GaRuV [I4mm] | TM (remark: doubtful: the cell isn't fully relaxed) | formation energy per atom -0.41 eV per atom
TiSnO3 [P2_1/m] | r2SCAN+rVV10 | directional harmonic mean hole mass ⟨1/mh*⟩⁻¹ 1.252 m₀
In2Pd2Sc [P-3m1] | PET-OMAD-S (machine-learned potential) | volume per atom 19.5 Å³/atom
AlLiTe2O8 [C2/m], at the lattice parameters of LiAlSe2O8 | LDA | calculated Eg^dir 1.237 eV
BaCsAs [P4/nmm] | r2SCAN | density ρ 4.168 g/cc | mean distance to the closest neighbouring atom 3.379 angstrom | unit cell dimension a 5.732 angstrom | c-axis length 8.371 angstrom | mean bond length between the Ba site and its 4 nearest neighbours 3.288 angstrom
Al3ScZn2O8 [R-3m] | r2SCAN (remark: without LO-TO splitting) | highest phonon wavenumber at q = 0 (without LO–TO splitting) 732 cm^-1
CdHfO3 [Cmcm] | DD-r2SCANH | calculated energy band gap 5.00 eV
Cu2Y2Zn2As3P [Cm], (001) biaxial strain, ε∥ = +2%, ε⊥ = 0 | r2SCANh+SOC | calculated energy band gap 0.58 eV